DFT results

compound & case & theory & remark & result \\
\hline
amorphous InGaZnO4 with 6.9 OH per nm² & reaction O-H* + InEt3 → O-InEt2* + C2H6 (first ligand exchange), 1.16 nm² cell & HSE06-D3(BJ)//r²SCAN+rVV10 & r2SCAN+rVV10 missed its lab check on barriers; one patch of a glass that a learned potential made & activation barrier (from the adsorbed state) 0.48 eV; transition-state energy (relative to the separated reactants) -1.09 eV; reverse barrier (from the adsorbed products) 1.61 eV; overall barrier (largest rise from any state to a later one, desorption included) 0.48 eV \\
SrO:Be (rock salt, 1 Be_Sr in 16 f.u.) & stress-free, space group R3m, pseudocubic axes a ≤ b ≤ c & r²SCAN+rVV10 & this method missed its lab check & soft-mode frequency along a 218 cm-1; soft-mode frequency along b 218 cm-1; soft-mode frequency along c 218 cm-1; soft-mode share of the ionic permittivity along a 0.31; soft-mode share of the ionic permittivity along b 0.31; soft-mode share of the ionic permittivity along c 0.31 \\